r2SCAN meta-GGA gives HfNi8Y3 in R3m, #160 a width of hyperbolic range of 0.00 eV and a mean interband ε2 from 800 to 2500 nm of 53.